Simulation summary

formula & system & theory & remark & O 1s binding energy shift without final-state effects, relative to the O average in the defect-free film [eV] & initial-state O 1s core-level binding energy shift relative to the same atom in the defect-free structure [eV] \\
\hline
a-InGaZnO4 at a low density of 4.75 g/cm³ & O atom (bonded to 2 In and 1 Zn; 3.59 Å from the defect) at interstitial H (charge -1; as a hydroxyl; nearest metals In at 2.5 Å, Zn at 2.5 Å, In at 2.8 Å, Ga at 2.9 Å and In at 3.0 Å) & DFT (r2SCAN) & not checked against measurements; a learned potential made the glass; metals trap two of the electrons, and in HSE06 such forms are almost never as stable as charge +1; without the cell's charged background, about 0.2 eV higher per unit of positive charge; with the core hole its sign may differ & -0.25 & -0.02 \\